Relaxed structures from a DFT study of As on Si's site at the Si core of the basal 90° Shockley partial in SiC (P63mc)

They can include metastable forms and reference structures, such as a clean host or a free molecule. Learned potentials proposed many of the starting structures, and made any amorphous part.

The defect in the dipole's cell (AsC448Si447, charge +1), relaxed in r2SCAN:
896
Lattice="19.5527 -20.1928 -1.5565 17.7566 20.1928 1.5522 0 0 12.3107" pbc="T T T"
C 8.89 -5.504 -0.064
C 17.58 -17.965 -0.012
Si 19.374 -17.341 -0.008
C 19.455 -15.449 -0.01
Si 15.941 -14.793 -0.009
Si 21.245 -14.823 -0.011
C 15.969 -12.905 -0.01
C 21.283 -12.921 -0.013
Si 14.206 -12.272 -0.01
Si 19.513 -12.288 -0.011
Si 24.853 -12.311 -0.02
C 14.204 -10.401 -0.012
C 19.52 -10.396 -0.011
C 24.865 -10.398 -0.014
Si 12.429 -9.788 -0.013
Si 17.742 -9.765 -0.011
Si 23.084 -9.757 -0.012
Si 28.433 -9.763 -0.016
C 12.411 -7.916 -0.019
C 17.72 -7.873 -0.01
C 23.076 -7.845 -0.009
C 28.442 -7.831 -0.009
Si 8.883 -7.352 -0.035
Si 14.171 -7.282 -0.012
Si 19.489 -7.241 -0.009
Si 24.857 -7.2 -0.008
Si 30.235 -7.21 -0.016
C 14.13 -5.406 -0.009
C 19.436 -5.351 -0.008
C 24.829 -5.285 -0.003
C 30.261 -5.288 -0.019
Si 10.645 -4.886 -0.02
Si 5.41 -4.812 -0.022
Si 15.874 -4.748 -0.007
Si 21.2 -4.708 -0.009
Si 32.085 -4.697 -0.009
Si 26.617 -4.622 0.032
C 10.653 -3.056 -0.01
C 5.492 -2.926 -0.019
C 15.774 -2.857 0
C 21.085 -2.811 -0.011
C 32.167 -2.787 -0.013
Si 13.988 -2.254 0.002
Si 3.792 -2.238 0.01
Si 19.263 -2.198 -0.006
Si 24.636 -2.119 0.013
Si 30.379 -2.139 -0.017
C 13.785 -0.366 0.026
C 19.055 -0.313 -0.003
C 36.012 -0.304 -0.004
C 26.564 -2.681 0.092
C 4.056 -0.345 0.071
Si 5.934 0.243 0.122
Si 11.991 0.229 0.07
Si 27.159 0.542 0.376
Si 9.406 0.204 1.2
C 8.073 -3.027 1.361
Si 25.07 0.535 1.405
C 8.968 2.095 1.412
C 20.232 -17.98 1.534
C 22.12 -15.466 1.529
C 16.806 -15.433 1.528
Si 23.921 -14.851 1.521
Si 18.586 -14.807 1.528
C 13.325 -12.882 1.529
C 18.623 -12.913 1.527
C 23.954 -12.939 1.521
Si 16.857 -12.28 1.527
Si 22.179 -12.296 1.525
C 11.549 -10.41 1.527
C 16.859 -10.398 1.527
C 22.191 -10.395 1.527
C 27.54 -10.409 1.522
Si 9.772 -9.805 1.524
Si 15.084 -9.775 1.527
Si 20.408 -9.762 1.528
Si 25.76 -9.756 1.525
C 9.765 -7.942 1.511
C 15.063 -7.893 1.525
C 20.391 -7.862 1.529
C 25.762 -7.832 1.53
Si 11.529 -7.324 1.525
Si 16.824 -7.256 1.529
Si 22.166 -7.227 1.53
Si 27.548 -7.192 1.535
C 6.257 -5.456 1.515
C 11.509 -5.464 1.528
C 16.772 -5.372 1.531
C 22.118 -5.331 1.531
C 27.556 -5.268 1.547
Si 8.03 -4.876 1.456
Si 13.242 -4.786 1.529
Si 18.526 -4.727 1.531
Si 23.89 -4.678 1.534
Si 29.383 -4.663 1.536
C 2.89 -2.871 1.541
C 13.168 -2.896 1.541
C 18.412 -2.833 1.534
C 23.774 -2.782 1.537
C 29.453 -2.762 1.538
Si 6.374 -2.358 1.525
Si 11.396 -2.311 1.525
Si 16.609 -2.217 1.541
Si 21.935 -2.176 1.533
Si 33.123 -2.179 1.532
C 21.692 -0.293 1.53
C 33.365 -0.283 1.507
Si 19.89 0.328 1.54
Si 35.171 0.336 1.528
C 14.382 2.178 1.549
C 19.723 2.22 1.541
Si 5.184 2.797 1.544
Si 10.753 2.757 1.514
Si 16.152 2.822 1.545
Si 21.465 2.866 1.54
Si 31.861 2.897 1.549
C 5.249 4.697 1.535
C 10.688 4.66 1.53
C 16.067 4.712 1.541
C 21.395 4.75 1.545
C 31.92 4.779 1.544
Si 7.057 5.307 1.508
Si 12.469 5.315 1.538
Si 17.836 5.356 1.542
C 7.078 7.23 1.526
C 12.444 7.227 1.54
C 17.798 7.251 1.542
C 23.118 7.283 1.547
C 28.425 7.324 1.544
Si 10.655 7.853 1.537
Si 16.012 7.869 1.542
Si 21.34 7.889 1.544
Si 26.649 7.919 1.549
C 10.658 9.772 1.541
C 16.007 9.765 1.543
C 21.329 9.766 1.542
C 26.643 9.777 1.538
Si 14.23 10.4 1.543
Si 19.558 10.396 1.543
Si 24.866 10.385 1.54
C 14.252 12.308 1.547
C 19.572 12.287 1.544
C 24.866 12.251 1.535
Si 16.042 12.928 1.546
Si 21.348 12.899 1.542
C 16.097 14.823 1.549
C 21.39 14.781 1.543
Si 17.894 15.449 1.549
Si 27.658 -2.097 1.609
C 11.156 -0.421 1.591
C 1.345 -0.317 1.552
C 16.391 -0.331 1.557
Si 3.155 0.303 1.568
Si 14.569 0.285 1.582
Si 29.917 0.401 1.55
C 3.354 2.194 1.551
C 30.082 2.289 1.56
C 24.908 2.386 1.552
Si 26.655 2.995 1.608
C 26.663 4.847 1.575
Si 23.143 5.406 1.552
Si 28.422 5.464 1.553
C 18.006 17.346 1.555
Si 16.26 17.992 1.553
C 28.153 -0.238 1.735
C 6.746 -0.522 1.758
C 8.278 -0.526 2.47
Si 8.809 -2.357 2.905
Si 8.882 -7.339 3.045
C 8.879 -5.479 3.019
Si 10.618 -4.831 3.049
Si 24.68 -2.122 3.045
C 30.823 -0.252 3.018
C 24.411 -0.238 3.001
Si 22.549 0.361 3.049
Si 7.943 2.719 2.971
C 7.955 4.642 3.025
C 17.574 -17.965 3.067
Si 19.369 -17.34 3.07
C 19.452 -15.448 3.067
Si 15.951 -14.78 3.068
Si 21.243 -14.822 3.066
C 15.976 -12.898 3.068
C 21.282 -12.921 3.065
Si 14.209 -12.275 3.069
Si 19.512 -12.288 3.067
Si 24.855 -12.313 3.058
C 14.206 -10.404 3.067
C 19.52 -10.396 3.067
C 24.867 -10.399 3.064
Si 12.432 -9.793 3.064
Si 17.742 -9.767 3.067
Si 23.084 -9.757 3.066
Si 28.433 -9.762 3.064
C 12.418 -7.926 3.059
C 17.719 -7.875 3.068
C 23.076 -7.846 3.068
C 28.442 -7.831 3.074
Si 14.173 -7.283 3.063
Si 19.488 -7.242 3.068
Si 24.858 -7.202 3.069
Si 30.235 -7.21 3.076
C 14.133 -5.407 3.064
C 19.434 -5.353 3.07
C 24.831 -5.289 3.07
C 30.263 -5.29 3.085
Si 5.41 -4.817 3.064
Si 15.873 -4.746 3.07
Si 21.198 -4.709 3.07
Si 32.089 -4.701 3.076
Si 26.62 -4.624 3.077
C 5.497 -2.94 3.072
C 10.576 -2.937 3.055
C 15.77 -2.853 3.077
C 21.079 -2.817 3.07
C 32.184 -2.803 3.08
C 26.572 -2.688 3.079
Si 3.787 -2.248 3.08
Si 13.979 -2.248 3.084
Si 19.261 -2.2 3.074
Si 30.415 -2.119 3.074
C 13.699 -0.366 3.139
C 3.973 -0.35 3.11
C 19.045 -0.316 3.072
C 36.002 -0.303 3.078
Si 5.768 0.241 3.146
Si 0.508 0.321 3.095
Si 17.244 0.311 3.085
Si 32.568 0.361 3.056
C 6.069 2.131 3.067
C 11.662 2.12 3.085
C 17.069 2.204 3.081
C 22.352 2.247 3.081
C 32.71 2.254 3.078
Si 2.49 2.831 3.093
Si 13.453 2.782 3.088
Si 18.822 2.844 3.078
Si 24.065 2.931 3.102
Si 34.488 2.872 3.078
Si 29.273 3.003 3.098
C 13.377 4.681 3.079
C 18.74 4.73 3.08
C 24.029 4.801 3.101
C 29.299 4.851 3.084
Si 9.759 5.279 3.064
Si 15.156 5.335 3.081
Si 20.498 5.375 3.082
Si 25.778 5.448 3.109
Si 31.07 5.439 3.084
C 9.758 7.208 3.074
C 15.122 7.239 3.081
C 20.462 7.263 3.082
C 25.769 7.312 3.092
Si 7.978 7.862 3.069
Si 13.333 7.859 3.081
Si 18.682 7.879 3.081
Si 23.992 7.906 3.086
Si 29.31 7.922 3.083
C 13.332 9.767 3.082
C 18.672 9.765 3.082
C 23.983 9.771 3.08
Si 11.554 10.417 3.081
Si 16.899 10.398 3.082
Si 22.21 10.392 3.081
C 11.569 12.343 3.085
C 16.919 12.297 3.084
C 22.217 12.271 3.08
Si 13.368 12.947 3.085
Si 18.701 12.918 3.084
Si 23.99 12.869 3.073
C 13.413 14.85 3.087
C 18.754 14.808 3.087
Si 20.541 15.427 3.084
Si 15.225 15.464 3.088
C 15.33 17.364 3.09
Si 18.914 17.979 3.095
Si 11.82 0.22 3.186
C 27.525 2.377 3.15
Si 27.871 0.566 3.446
Si 8.341 0.214 4.292
C 8.058 -3.006 4.495
Si 29.968 0.54 4.472
C 8.796 2.082 4.502
C 20.23 -17.979 4.608
Si 22.039 -17.359 4.611
C 22.119 -15.464 4.603
C 16.803 -15.435 4.607
Si 18.585 -14.809 4.607
Si 23.92 -14.85 4.596
C 13.322 -12.889 4.608
C 18.622 -12.914 4.606
C 23.953 -12.938 4.597
Si 16.857 -12.28 4.607
Si 22.179 -12.296 4.602
C 11.549 -10.41 4.603
C 16.859 -10.398 4.607
C 22.191 -10.395 4.604
C 27.539 -10.41 4.599
Si 9.772 -9.806 4.598
Si 15.084 -9.773 4.605
Si 20.409 -9.761 4.606
Si 25.76 -9.756 4.603
C 9.765 -7.945 4.584
C 15.062 -7.891 4.604
C 20.393 -7.86 4.607
C 25.76 -7.83 4.608
Si 11.528 -7.321 4.589
Si 16.823 -7.256 4.606
Si 22.169 -7.224 4.607
Si 27.543 -7.182 4.613
C 6.258 -5.462 4.597
C 11.507 -5.458 4.581
C 16.771 -5.371 4.609
C 22.125 -5.326 4.608
C 27.534 -5.244 4.626
Si 8.021 -4.867 4.555
Si 13.248 -4.798 4.603
Si 18.525 -4.727 4.61
Si 23.901 -4.671 4.607
Si 29.338 -4.611 4.61
C 2.892 -2.865 4.621
C 13.182 -2.918 4.612
C 18.411 -2.834 4.612
C 23.809 -2.766 4.599
C 29.337 -2.632 4.607
Si 11.415 -2.364 4.625
Si 6.378 -2.298 4.608
Si 16.61 -2.217 4.616
Si 21.946 -2.174 4.602
Si 33.131 -2.177 4.61
C 1.36 -0.317 4.642
C 16.405 -0.331 4.623
C 21.692 -0.293 4.579
C 33.361 -0.283 4.609
Si 14.594 0.287 4.639
Si 19.888 0.328 4.601
Si 35.163 0.337 4.619
Si 25.113 0.387 4.599
C 3.368 2.188 4.635
C 14.398 2.18 4.622
C 19.719 2.22 4.616
C 24.956 2.285 4.634
C 30.141 2.389 4.623
Si 10.684 2.684 4.598
Si 5.204 2.782 4.627
Si 16.16 2.825 4.62
Si 21.458 2.866 4.617
Si 31.893 2.939 4.619
C 10.655 4.62 4.609
C 5.256 4.687 4.615
C 16.072 4.714 4.619
C 21.392 4.751 4.621
C 31.94 4.808 4.62
Si 7.064 5.294 4.587
Si 12.452 5.295 4.615
Si 17.839 5.357 4.619
Si 23.137 5.418 4.627
Si 28.423 5.452 4.632
C 7.08 7.222 4.604
C 12.436 7.216 4.617
C 17.799 7.252 4.62
C 23.114 7.291 4.625
C 28.425 7.316 4.624
Si 10.653 7.853 4.614
Si 16.013 7.87 4.619
Si 21.337 7.892 4.622
Si 26.65 7.917 4.627
C 10.658 9.773 4.618
C 16.007 9.765 4.62
C 21.327 9.768 4.62
C 26.643 9.775 4.616
Si 14.23 10.403 4.621
Si 19.556 10.397 4.621
Si 24.867 10.386 4.617
C 14.252 12.311 4.623
C 19.571 12.287 4.622
C 24.867 12.255 4.612
Si 16.042 12.929 4.623
Si 21.347 12.898 4.62
C 16.097 14.824 4.626
C 21.389 14.779 4.621
Si 17.894 15.45 4.626
C 18.005 17.349 4.633
Si 16.257 17.993 4.631
Si 27.38 -2.069 4.674
C 6.595 -0.402 4.687
Si 3.182 0.298 4.667
Si 26.663 2.976 4.675
C 26.661 4.834 4.651
C 11.025 -0.534 4.835
C 26.893 -0.235 4.802
C 9.483 -0.555 5.512
Si 8.975 -2.386 5.969
C 17.578 -17.966 6.143
Si 19.373 -17.342 6.147
C 19.454 -15.449 6.146
Si 15.941 -14.793 6.144
Si 21.245 -14.824 6.144
C 15.969 -12.905 6.145
C 21.283 -12.921 6.142
Si 14.206 -12.272 6.144
Si 19.513 -12.288 6.144
Si 24.853 -12.311 6.135
C 14.204 -10.402 6.143
C 19.52 -10.396 6.144
C 24.865 -10.398 6.141
Si 12.429 -9.788 6.142
Si 17.742 -9.765 6.145
Si 23.084 -9.757 6.143
Si 28.433 -9.763 6.139
C 12.411 -7.916 6.136
C 17.72 -7.873 6.145
C 23.076 -7.845 6.146
C 28.442 -7.832 6.147
Si 8.883 -7.352 6.12
Si 14.171 -7.282 6.143
Si 19.489 -7.241 6.146
Si 24.857 -7.201 6.147
Si 30.235 -7.21 6.138
C 8.89 -5.504 6.092
C 14.13 -5.406 6.146
C 19.436 -5.351 6.147
C 30.261 -5.289 6.135
Si 10.645 -4.886 6.136
Si 5.41 -4.812 6.134
Si 15.874 -4.748 6.148
Si 21.2 -4.707 6.146
Si 32.083 -4.694 6.144
C 10.653 -3.056 6.145
C 5.492 -2.926 6.136
C 21.085 -2.811 6.144
C 32.163 -2.785 6.14
Si 19.263 -2.198 6.149
Si 30.376 -2.116 6.125
C 24.231 -0.262 6.103
C 30.64 -0.22 6.08
Si 22.484 0.351 6.128
Si 32.501 0.372 6.125
C 11.689 2.121 6.141
Si 7.954 2.723 6.09
C 7.958 4.645 6.125
Si 9.76 5.282 6.144
Si 7.978 7.862 6.146
C 24.829 -5.286 6.153
Si 26.617 -4.623 6.186
C 15.774 -2.857 6.155
C 26.564 -2.684 6.248
Si 13.988 -2.254 6.157
Si 3.792 -2.238 6.166
Si 24.637 -2.118 6.168
C 13.785 -0.366 6.181
C 4.056 -0.346 6.226
C 19.055 -0.313 6.152
C 36.01 -0.304 6.151
Si 11.991 0.229 6.225
Si 0.502 0.323 6.168
Si 17.239 0.311 6.165
C 6.1 2.14 6.183
C 17.067 2.204 6.162
C 22.344 2.246 6.152
C 32.698 2.256 6.156
C 27.515 2.353 6.228
Si 13.465 2.794 6.152
Si 18.822 2.841 6.158
Si 24.06 2.937 6.154
Si 34.484 2.869 6.158
Si 29.266 2.953 6.171
C 13.382 4.688 6.154
C 18.74 4.729 6.159
C 24.026 4.803 6.16
C 29.292 4.821 6.17
Si 15.159 5.338 6.156
Si 20.498 5.374 6.16
Si 25.778 5.446 6.18
Si 31.063 5.428 6.159
C 9.759 7.211 6.151
C 15.124 7.24 6.157
C 20.462 7.262 6.161
C 25.768 7.31 6.168
Si 13.334 7.858 6.155
Si 18.682 7.879 6.16
Si 23.991 7.905 6.163
Si 29.31 7.923 6.16
C 13.334 9.765 6.158
C 18.672 9.765 6.16
C 23.983 9.77 6.157
Si 11.556 10.412 6.158
Si 16.898 10.398 6.16
Si 22.21 10.391 6.158
C 11.575 12.331 6.163
C 16.919 12.298 6.162
C 22.217 12.27 6.158
Si 13.37 12.945 6.164
Si 18.701 12.918 6.161
Si 23.991 12.867 6.152
C 13.418 14.847 6.168
C 18.754 14.809 6.164
Si 20.541 15.43 6.163
Si 15.227 15.464 6.166
C 15.336 17.363 6.17
Si 18.916 17.979 6.175
Si 5.934 0.243 6.277
Si 27.162 0.54 6.522
Si 9.406 0.204 7.356
C 8.073 -3.027 7.517
Si 8.03 -4.876 7.612
Si 25.067 0.536 7.557
C 8.968 2.095 7.567
C 20.232 -17.98 7.689
C 22.12 -15.466 7.684
C 16.805 -15.433 7.684
Si 23.921 -14.851 7.677
Si 18.586 -14.807 7.683
C 13.324 -12.883 7.684
C 18.622 -12.913 7.683
C 23.954 -12.939 7.676
Si 16.857 -12.28 7.682
Si 22.179 -12.296 7.681
C 11.548 -10.41 7.682
C 16.859 -10.399 7.682
C 22.191 -10.395 7.682
C 27.54 -10.409 7.678
Si 9.772 -9.805 7.679
Si 15.084 -9.775 7.682
Si 20.408 -9.762 7.683
Si 25.76 -9.756 7.68
C 9.765 -7.942 7.666
C 15.063 -7.893 7.681
C 20.391 -7.862 7.685
C 25.762 -7.832 7.685
Si 11.529 -7.324 7.681
Si 16.824 -7.256 7.684
Si 22.166 -7.227 7.685
Si 27.548 -7.192 7.69
C 6.257 -5.456 7.67
C 11.509 -5.464 7.684
C 16.772 -5.372 7.687
C 22.118 -5.331 7.687
C 27.556 -5.269 7.703
Si 13.242 -4.786 7.684
Si 18.526 -4.727 7.687
Si 23.89 -4.678 7.689
Si 29.383 -4.664 7.687
C 2.89 -2.871 7.697
C 13.168 -2.896 7.696
C 18.412 -2.833 7.689
C 23.774 -2.782 7.691
C 29.453 -2.761 7.688
Si 6.374 -2.358 7.681
Si 11.396 -2.311 7.68
Si 16.609 -2.217 7.696
Si 21.934 -2.176 7.688
Si 33.121 -2.179 7.681
C 11.156 -0.421 7.746
C 1.345 -0.317 7.707
C 16.391 -0.331 7.713
C 21.691 -0.293 7.685
C 33.355 -0.283 7.659
Si 3.155 0.303 7.723
Si 14.569 0.285 7.737
Si 19.889 0.328 7.695
Si 35.166 0.336 7.681
Si 29.923 0.406 7.659
C 3.354 2.194 7.706
C 14.382 2.178 7.704
C 19.723 2.22 7.697
C 30.083 2.291 7.713
C 24.909 2.387 7.708
Si 5.184 2.797 7.699
Si 10.753 2.757 7.669
Si 16.152 2.822 7.7
Si 21.464 2.867 7.695
Si 31.863 2.899 7.697
Si 26.655 2.998 7.748
C 5.249 4.697 7.69
C 10.688 4.66 7.685
C 16.067 4.712 7.697
C 21.395 4.75 7.7
C 26.664 4.847 7.731
C 31.92 4.78 7.7
Si 7.057 5.307 7.663
Si 12.469 5.315 7.693
Si 17.836 5.356 7.697
Si 23.143 5.406 7.706
Si 28.422 5.465 7.7
C 7.078 7.23 7.681
C 12.444 7.227 7.695
C 17.798 7.251 7.698
C 23.118 7.283 7.703
C 28.425 7.324 7.699
Si 10.655 7.853 7.692
Si 16.012 7.869 7.697
Si 21.34 7.889 7.699
Si 26.648 7.919 7.704
C 10.658 9.772 7.697
C 16.007 9.765 7.699
C 21.329 9.766 7.697
C 26.643 9.777 7.694
Si 14.23 10.401 7.699
Si 19.558 10.396 7.698
Si 24.866 10.385 7.695
C 14.252 12.308 7.702
C 19.572 12.287 7.699
C 24.866 12.251 7.69
Si 16.042 12.928 7.702
Si 21.348 12.899 7.697
C 16.097 14.824 7.705
C 21.39 14.781 7.698
Si 17.894 15.449 7.705
C 18.006 17.346 7.711
Si 16.259 17.993 7.708
Si 27.656 -2.109 7.762
C 6.746 -0.522 7.913
C 28.157 -0.24 7.9
C 8.278 -0.526 8.626
Si 8.809 -2.357 9.06
Si 7.943 2.719 9.126
C 17.575 -17.965 9.222
Si 19.371 -17.34 9.225
C 19.452 -15.448 9.223
Si 15.952 -14.78 9.224
Si 21.243 -14.822 9.221
C 15.975 -12.898 9.223
C 21.282 -12.921 9.22
Si 14.208 -12.274 9.224
Si 19.512 -12.287 9.222
Si 24.855 -12.313 9.213
C 14.206 -10.404 9.222
C 19.52 -10.396 9.222
C 24.867 -10.399 9.219
Si 12.431 -9.793 9.22
Si 17.742 -9.767 9.223
Si 23.084 -9.758 9.221
Si 28.433 -9.763 9.22
C 12.418 -7.926 9.215
C 17.719 -7.875 9.223
C 23.076 -7.846 9.223
C 28.442 -7.831 9.229
Si 8.882 -7.339 9.2
Si 14.173 -7.283 9.218
Si 19.488 -7.242 9.224
Si 24.858 -7.202 9.224
Si 30.235 -7.21 9.231
C 8.879 -5.479 9.175
C 14.133 -5.407 9.219
C 19.434 -5.353 9.226
C 24.831 -5.29 9.225
C 30.263 -5.288 9.24
Si 5.41 -4.817 9.22
Si 10.618 -4.831 9.204
Si 15.873 -4.746 9.225
Si 21.197 -4.709 9.225
Si 32.091 -4.703 9.23
Si 26.619 -4.627 9.231
C 5.497 -2.94 9.227
C 10.576 -2.937 9.21
C 15.77 -2.853 9.232
C 21.079 -2.816 9.226
C 32.183 -2.803 9.234
C 26.571 -2.689 9.235
Si 3.787 -2.248 9.235
Si 13.979 -2.248 9.24
Si 19.26 -2.2 9.229
Si 24.676 -2.123 9.199
Si 30.413 -2.141 9.222
C 19.045 -0.315 9.227
C 30.824 -0.253 9.158
C 36.001 -0.303 9.231
C 24.409 -0.237 9.157
Si 0.508 0.321 9.249
Si 17.244 0.311 9.24
Si 22.545 0.361 9.203
Si 32.582 0.367 9.21
C 6.069 2.131 9.222
C 11.662 2.12 9.24
C 17.069 2.204 9.236
C 22.352 2.247 9.236
C 32.709 2.255 9.233
Si 2.49 2.831 9.248
Si 13.453 2.782 9.244
Si 18.822 2.844 9.234
Si 34.492 2.873 9.233
Si 29.272 3.019 9.229
C 7.955 4.642 9.181
C 13.377 4.681 9.235
C 18.74 4.731 9.235
C 29.296 4.856 9.239
Si 9.759 5.279 9.219
Si 15.156 5.335 9.237
Si 20.498 5.375 9.238
Si 31.071 5.441 9.236
C 9.758 7.208 9.229
C 15.122 7.239 9.236
C 20.462 7.263 9.238
C 25.769 7.312 9.247
Si 7.978 7.862 9.224
Si 13.333 7.859 9.236
Si 18.682 7.879 9.236
Si 23.991 7.906 9.241
Si 29.309 7.923 9.238
C 13.332 9.767 9.238
C 18.672 9.765 9.237
C 23.983 9.771 9.235
Si 11.553 10.417 9.236
Si 16.899 10.399 9.237
Si 22.21 10.392 9.236
C 11.569 12.343 9.24
C 16.919 12.297 9.24
C 22.217 12.271 9.235
Si 13.368 12.948 9.239
Si 18.701 12.918 9.239
Si 23.99 12.87 9.229
C 18.754 14.808 9.242
C 13.413 14.851 9.241
Si 20.541 15.427 9.24
Si 15.225 15.464 9.243
C 15.329 17.365 9.245
C 13.699 -0.366 9.294
C 3.974 -0.35 9.265
Si 5.768 0.241 9.301
Si 11.82 0.22 9.341
C 27.527 2.374 9.308
Si 24.064 2.933 9.257
C 24.029 4.802 9.257
Si 25.777 5.449 9.263
Si 18.914 17.979 9.25
Si 27.768 0.566 9.544
Si 8.341 0.214 10.448
As 29.905 0.524 10.647
C 9.765 -7.944 10.739
Si 11.528 -7.321 10.744
C 11.507 -5.458 10.737
Si 8.021 -4.867 10.711
C 8.058 -3.006 10.65
C 21.692 -0.293 10.735
C 8.796 2.082 10.657
Si 7.064 5.294 10.742
C 20.231 -17.978 10.763
Si 22.04 -17.359 10.766
C 22.119 -15.464 10.759
C 16.803 -15.435 10.762
Si 18.586 -14.808 10.763
Si 23.921 -14.849 10.752
C 13.322 -12.889 10.763
C 18.622 -12.913 10.761
C 23.953 -12.938 10.752
Si 16.857 -12.28 10.763
Si 22.179 -12.295 10.758
C 11.549 -10.41 10.759
C 16.859 -10.398 10.762
C 22.191 -10.395 10.76
C 27.539 -10.41 10.755
Si 9.772 -9.806 10.754
Si 15.084 -9.773 10.761
Si 20.409 -9.761 10.761
Si 25.76 -9.756 10.758
C 15.062 -7.891 10.759
C 20.393 -7.86 10.762
C 25.761 -7.83 10.763
Si 16.823 -7.256 10.762
Si 22.169 -7.224 10.763
Si 27.544 -7.183 10.769
C 6.258 -5.462 10.752
C 16.771 -5.371 10.764
C 22.125 -5.326 10.764
C 27.535 -5.243 10.782
Si 13.248 -4.798 10.758
Si 18.525 -4.727 10.765
Si 23.901 -4.671 10.762
Si 29.339 -4.614 10.766
C 2.892 -2.865 10.776
C 13.182 -2.918 10.767
C 18.411 -2.834 10.768
C 23.808 -2.767 10.754
C 29.34 -2.625 10.763
Si 11.415 -2.364 10.78
Si 6.378 -2.298 10.763
Si 16.61 -2.217 10.772
Si 21.945 -2.174 10.758
Si 33.132 -2.18 10.766
Si 27.375 -2.072 10.829
C 6.595 -0.402 10.842
C 1.361 -0.317 10.796
C 16.405 -0.331 10.778
C 33.362 -0.283 10.763
Si 3.182 0.298 10.822
Si 14.594 0.287 10.795
Si 19.888 0.328 10.756
Si 35.169 0.337 10.773
Si 25.102 0.389 10.759
C 3.368 2.188 10.79
C 14.398 2.18 10.777
C 19.718 2.22 10.771
C 24.956 2.285 10.789
C 30.134 2.42 10.777
Si 10.684 2.684 10.753
Si 5.204 2.782 10.783
Si 16.16 2.825 10.775
Si 21.458 2.867 10.773
Si 31.91 2.944 10.774
Si 26.66 2.98 10.841
C 10.655 4.62 10.764
C 5.256 4.687 10.77
C 16.072 4.714 10.774
C 21.392 4.751 10.776
C 26.661 4.834 10.805
C 31.936 4.807 10.776
Si 12.452 5.295 10.77
Si 17.839 5.357 10.775
Si 23.136 5.419 10.783
Si 28.421 5.455 10.789
C 7.08 7.222 10.759
C 12.436 7.216 10.772
C 17.799 7.252 10.775
C 23.114 7.291 10.78
C 28.425 7.317 10.78
Si 10.653 7.853 10.769
Si 16.013 7.87 10.775
Si 21.337 7.892 10.777
Si 26.649 7.918 10.782
C 10.658 9.773 10.774
C 16.007 9.765 10.776
C 21.327 9.768 10.775
C 26.643 9.775 10.771
Si 14.23 10.403 10.776
Si 19.556 10.397 10.776
Si 24.867 10.387 10.772
C 14.252 12.311 10.778
C 19.571 12.287 10.777
C 24.867 12.256 10.767
Si 16.042 12.929 10.778
Si 21.347 12.898 10.775
C 16.096 14.825 10.781
C 21.389 14.779 10.776
Si 17.894 15.45 10.782
C 18.005 17.349 10.788
Si 16.256 17.993 10.786
C 26.895 -0.229 10.948
C 11.025 -0.534 10.99
C 9.483 -0.555 11.667
Si 8.975 -2.386 12.125
Si 7.954 2.723 12.245
C 24.231 -0.263 12.261
C 30.673 -0.235 12.272
Si 0.504 0.323 12.323
Si 17.239 0.311 12.32
Si 22.483 0.351 12.285
Si 32.529 0.375 12.288
C 6.1 2.14 12.338
C 11.689 2.121 12.296
C 17.067 2.204 12.317
C 22.344 2.246 12.307
C 32.698 2.256 12.313
Si 13.465 2.794 12.307
Si 18.822 2.841 12.314
Si 24.059 2.937 12.312
Si 34.489 2.871 12.316
C 7.958 4.645 12.28
C 13.382 4.688 12.31
C 18.74 4.729 12.314
C 24.026 4.803 12.315
C 29.292 4.825 12.325
Si 9.76 5.282 12.299
Si 15.159 5.338 12.311
Si 20.498 5.374 12.316
Si 25.778 5.446 12.339
Si 31.064 5.43 12.319
C 9.759 7.211 12.307
C 15.124 7.24 12.313
C 20.463 7.262 12.316
C 25.768 7.31 12.323
Si 7.978 7.862 12.301
Si 13.334 7.858 12.31
Si 18.682 7.879 12.315
Si 23.991 7.905 12.319
Si 29.31 7.924 12.316
C 13.334 9.765 12.313
C 18.672 9.765 12.315
C 23.983 9.77 12.312
Si 11.556 10.412 12.314
Si 16.898 10.398 12.315
Si 22.21 10.391 12.314
C 11.575 12.332 12.318
C 16.919 12.298 12.317
C 22.217 12.27 12.313
Si 13.371 12.945 12.319
Si 18.701 12.918 12.317
Si 23.991 12.867 12.308
C 13.419 14.847 12.323
C 18.754 14.809 12.319
Si 20.541 15.43 12.318
Si 15.228 15.463 12.322
C 15.335 17.363 12.325
Si 18.916 17.979 12.33
C 27.512 2.356 12.385
Si 29.254 2.966 12.354
